compound  case  theory  remark  result
(V_N + H) near the interface of GaN(0001) with overlying HfO2  d = 1.5 Å into GaN, interface 1: Ga-polar GaN(0001)/HfO2  HISS  one site in one model; a metastable level in HSE06; the passivant doesn't stay bonded at the defect; includes a wider rearrangement of the stack; its depth differs with its charge; the same calculation in HSE06 missed its lab check  transition level above valence band of GaN (+4/+3) 3.54 eV; transition level above valence band of GaN (+3/+2) 1.56 eV; transition level above valence band of GaN (+2/+1) 3.92 eV
otherwise adsorbate-free GaN(10-10) surface  reaction NH3(g) + C2H5* → NH2* + C2H6(g) (exchange with a surface group; the molecule's H atom bonds to the surface group's C atom, and the rest of the molecule stays on the surface) at a surface Ga atom, adjacent N-H group, surface supercell of 1.32 nm²  transition-state theory on HSE06-D3(BJ)//r²SCAN+rVV10  not checked against measurements  log10 of the rate of crossing the barrier in s⁻¹ (from the gas at 1 Torr, per free site, 700 °C) 2.1; log10 of the rate of crossing the barrier in s⁻¹ (from the gas at 1 Torr, per free site, 900 °C) 2.2; log10 of the rate of crossing the barrier in s⁻¹ (from the gas at 1 Torr, per free site, 1100 °C) 2.3; log10 of the rate constant of crossing the barrier in s⁻¹ (from the adsorbed state, 700 °C) 5.1; log10 of the rate constant of crossing the barrier in s⁻¹ (from the adsorbed state, 900 °C) 6.5; log10 of the rate constant of crossing the barrier in s⁻¹ (from the adsorbed state, 1100 °C) 7.5
amidinate ligand loss from Al(CH3CH(CH2)CH3)(Me-amd)* to give Al(CH3CH(CH2)CH3)* and Me-amd* on Al/Ru-terminated RuAl(110)  Me-amd: N,N'-dimethylacetamidinate  rev-vdW-DF2  -  Al-N distance in the transition state (breaking bond) 2.56 Å; magnitude of the transition state's imaginary frequency (rigid slab) 73 cm-1; net Bader charge on the adsorbate in the transition state 0.31 e; zero-point correction to the forward barrier 0.03 eV
H2O2-adsorbed hydroxylated m-HfO2 (001) surface, 7.6 bridging OH groups/nm²  adsorbed as the whole molecule, 0.95 per square nanometre  RPBE-D3//r²SCAN+rVV10  not checked against measurements  adsorption energy (negative if bound) -0.92 eV
reaction Si3H8* → SiH3SiH2* + SiH3* on Si-terminated MnP-type RhSi(011) (axes b < a < c) precovered with 4.4 PF3 per nm²  1.58 nm² of surface per periodic cell  RPBE//rev-vdW-DF2  only an estimate, as no saddle converged  energy of the transition state relative to the gas-phase reactant 1.63 eV
clean platinum (111) surface  ordered monolayer of the sulfonic acid C12H26O3S (R-SO3H → RSO3* + ½ H2, R = dodecyl), molecular coverage 5 nm⁻², 1 per periodic cell  BEEF-vdW on rev-vdW-DF2 geometries  not checked against measurements; includes a rearrangement of the surface  reaction energy per molecule (from the uncoated surface and the gas, negative if favourable) -0.57 eV
rock-salt MgO  Sc(Mg)-Ga(Mg), charge +1, spin 1/2, about C2v symmetry, nucleus: O with 5 Mg at 2.07 to 2.13 Å and 1 Ga at 2.17 Å, 2.17 Å from the atom with the most spin, mean of 2 alike  hybrid DFT (HSE06)  this charge is never the stable one  net p spin on the atom (in its PAW sphere) 0.056 electrons
β-Si3N4(0001) functionalized with NH2 at 6.0/nm² and NH at 6.0/nm²  those unreacted N-H bonds that were held in place (15 per cell) around the step Mo(CO)6 → Mo(CO)5* + CO, cell covering 1.5 square nanometres  finite-field PBEsol  not checked against measurements; the product may have lower forms; each bond is taken as a local mode  summed infrared intensity of their stretches (after the step, field normal to the surface) 148 km/mol